First-principles data

When adsorbed Ta(NH)F3 on ε-TaN(10-11) (N termination) is calculated with rev-vdW-DF2, the nearest-neighbour Ta_ads–N_surf distance is 2.21 Å, the shortest Ta-Ta bond length at the adsorbate/surface interface is 2.88 Å, the nearest-neighbour F_ads–Ta_surf distance is 2.11 Å, the nearest-neighbour N_ads–Ta_surf distance is 2.13 Å, the longest intra-adsorbate Ta-F bond length is 2.08 Å and the adsorbate Ta–N bond length is 2.05 Å.